We ran PET-OMAD-S (machine-learned potential) on orthorhombic InAgCs₄H₈ (Cmmm) and found that its lowest optical phonon at the zone centre (negative if imaginary) is -310.8 cm⁻¹.